DFT results

| Formula | Symmetry | System | Method | Result |
|---|---|---|---|---|
| ordered Hf1.5Zr1.5Sn | Pmmm, orthorhombic | - | r2SCAN | E_form -0.33 eV/atom |
| Sr3Ir3Si2 | Pnma, orthorhombic | 193Ir Mössbauer spectrum | r2SCAN | average Mössbauer isomer shift (IS) referenced to iridium metal 1.19 mm/s |
| Y5Si2As2 | Cmce, orthorhombic | - | r2SCAN | C11 164 GPa; C12 41.6 GPa; C13 43.3 GPa; C22 157 GPa; C23 25.8 GPa; C33 156 GPa |
| Pt2AlSn4 | R-3m, rhombohedral | - | r2SCAN | ρλ product along the least favorable axis 31.2 ×10⁻¹⁶ Ω m² |